DFT results

a-InGaZnO<sub>4</sub> cooled at a rate of 3 × 10¹² K/s, Ga atom (bonded to 4 O; 3.44 Å from the defect) at an O vacancy (charge 0; the missing O was bonded to 2 In and 1 Ga; nearest metals Ga at 1.5 Å, In at 1.8 Å, In at 2.4 Å, Zn at 3.2 Å and Zn at 3.2 Å); HSE06 on r2SCAN geometries (remark: such values missed their lab check; a learned potential made the glass; the sign means little, as η is near 1); ⁷¹Ga quadrupole coupling constant (C_Q) 15.9 MHz